Calculated properties

Crystal  Space group  Method  Remark  Energy relative to the composition-weighted average of PdAgSn<sub>4</sub> and PdCuSn<sub>4</sub> in their P4/mmm forms [meV per atom]
Pd<sub>2</sub>CuAgSn<sub>8</sub>  I4/mmm  OFR2  doubtful: it includes the strain energy of another functional's geometry  0.381